DFT results

TaHf₂S₂Se₄ (space group P3m1); rev-vdW-DF2; formation energy from the elements: -1.26 eV per atom
SnZnCa₂BaSiO₈ (space group P3); DFT-PBEsol; formation energy from the elements: -2.48 eV per atom
Al₅CuRu₅Nb (space group I4̄m2); DFT-r2SCAN; formation energy from the elements: -0.69 eV per atom
AlFeSi₂ (space group Cmcm); vdW-DF-cx (remark: doubtful: it includes the strain energy of another functional's geometry); formation energy from the elements: -0.35 eV per atom